{"formula": "trigonal MnBiSbO₆", "sg": "P312", "xc": "HISS", "remark": "doubtful: the cell and its end members may not have kept one structure", "ΔH_mix relative to MnSb₂O₆ (P3̄1m) and MnBi₂O₆ (P3̄1m) [meV/atom]": 6.058}